Formula & Symmetry & Case & Method & Result \\
\hline
(001) ScBiO$_4$ surface & P2/c & 8.0 Å film & DFT-HSE06 & mean distance to the nearest neighbour 2.028 Å; distance between the film's outermost nuclei 7.102 Å; shortest distance between two atoms 1.986 Å \\
(100) CaPd$_2$SiP surface & I4mm & 8.2 Å film & DFT-PBEsol & mean distance to the nearest neighbour 2.459 Å; distance between the film's outermost nuclei 6.397 Å; shortest distance between two atoms 2.265 Å \\
IrCo2Pt & R-3m & (11-20) surface, 5.3 Å film & DFT-r2SCAN & mean distance to the nearest neighbour 2.495 Å; distance between the film's outermost nuclei 4.026 Å; shortest distance between two atoms 2.459 Å \\
ZrPt$_2$Se$_5$Te & Cm & freestanding sheet, 2 layers & HSE06+D3 & mean distance to the nearest neighbour 2.530 Å; height between the outermost atoms 9.470 Å; mean spacing of the layers 6.297 Å \\
(11$\bar{2}$0) MgZnS$_2$ surface & P3m1 & 3.9 Å film & DFT-HSE06 & mean distance to the nearest neighbour 2.287 Å; distance between the film's outermost nuclei 2.295 Å; shortest distance between two atoms 2.265 Å \\
(010) Nb$_2$WRuO$_8$ surface & Cmmm & 3.4 Å film & DFT-r2SCAN & mean distance to the nearest neighbour 1.926 Å; distance between the film's outermost nuclei 2.580 Å; shortest distance between two atoms 1.903 Å \\
CaPS$_3$ & R$\bar{3}$ & freestanding sheet, 1 layer & HSE06+D3 & mean distance to the nearest neighbour 2.185 Å; height between the outermost atoms 3.332 Å; lattice constant a 6.508 Å \\
(11$\bar{2}$0) CdZn$_2$Se$_3$ surface & P3m1 & 8.2 Å film & DFT-r2SCAN & mean distance to the nearest neighbour 2.442 Å; distance between the film's outermost nuclei 6.990 Å; shortest distance between two atoms 2.384 Å \\
(11$\bar{2}$0) Mg$_2$Pb$_2$SnS$_5$ surface & R$\bar{3}$m & 3.9 Å film & DFT-PBEsol & mean distance to the nearest neighbour 2.526 Å; distance between the film's outermost nuclei 2.071 Å; shortest distance between two atoms 2.453 Å \\
(110) WAu surface & Pm$\bar{3}$m & 13.6 Å film & DFT-r2SCAN & mean distance to the nearest neighbour 2.746 Å; distance between the film's outermost nuclei 12.34 Å; shortest distance between two atoms 2.727 Å \\
(110) BaCaZn surface & P4/nmm & 10.9 Å film & DFT-r2SCAN & mean distance to the nearest neighbour 3.151 Å; distance between the film's outermost nuclei 9.137 Å; shortest distance between two atoms 3.002 Å \\
HfPt4S2Se8 & Cm & sheet, 1 layer & r2SCAN+D3(BJ) & mean distance to the nearest neighbour 2.480 Å; height between the outermost atoms 3.268 Å; lattice constant a 3.672 Å; lattice constant b 31.11 Å \\